1. Hf2O6Ti [C2/m, #12]: r2SCAN meta-GGA E_f -3.6 eV/atom
2. MgCo4Si2 [P42/mnm]: r2SCAN meta-GGA E_f -0.2 eV/atom
3. N10Zr9 [R3m, #160]: r2SCAN meta-GGA E_f -1.8 eV/atom
4. AlInMgS4 [Pnma, #62]: r²SCAN+rVV10 net spin moment 0.0 μB per atom